Computed values

When gaseous TiF4(NMe3) is calculated with PBE0-D3(BJ), the Ti-F internuclear separation (center-ligand) is 1.768 angstrom, the Ti-N internuclear separation (center-ligand) is 2.322 angstrom, the intrinsic atomic orbital partial charge on the central titanium is 1.76 e and the atoms-in-molecules (AIM) charge of the central Ti atom is 2.48 e.